r2SCAN+rVV10 run on freestanding (100)-oriented antipolar Pbca ZrO2 thin film with a thickness of 7 cation layers, indexed on a 10.1 × 5.3 × 5.1 Å cell, bare (remark: not checked against measurements) finished: surface stress f along the 5.08 Å cell axis (f > 0 for tension) = 0.37 N/m, surface stress τ transverse to the 5.08 Å unit-cell edge (τ > 0 tensile) = 2.89 N/m, magnitude of the surface shear stress along the 5.08 Å cell edge = 3.61 N/m
DFT (PBEsol) run on antipolar orthorhombic (Pbca) HfO2 with S on 6.25% of the anion sites, stress-free, Hf32O60S4 cell (remark: not checked against measurements) finished: smallest pseudocubic lattice constant = 5.036 angstrom, intermediate pseudocubic lattice constant = 5.098 angstrom, long-axis lattice parameter of the pseudocubic cell = 5.297 angstrom
ωB97M-V/C-PCM//B3LYP-D4 run on attack of aqueous F⁻, accompanied by NH4⁺, on SiGe (modeled by the SiH(GeH3)(OH)-GeH3 cluster) with rupture of the Si–Ge bond, 3 further explicit waters, etchant at 1 mol/L, its parts already together, associative path (remark: this method missed its lab check; no saddle was found, so a constrained structure stands in for it) finished: Gibbs free energy change at 25 °C from the separated reactants to transition state 1 (Si-F bond-forming step) = 32.0 kJ mol⁻¹
LAK with a full core hole on r2SCAN geometries run on a-InGaZnO (In:Ga:Zn = 4:2:3), mean spectrum of 48 random O atoms, defect-free, 1 eV broadening, energy scale calibrated to ZnO's measured peak (remark: such values missed their lab check; a learned potential made the glass) finished: O K-edge onset energy (σ = 0.25 Mb) = 531.76 eV, O K-edge XAS centroid (528–548 eV) = 538.50 eV, energy position E_max of the only O K-edge XAS maximum = 534.2 eV